PdMgLi (space group P4/nmm) / r2SCAN, from the optical spectrum / ħω_p (Drude): 6.66 eV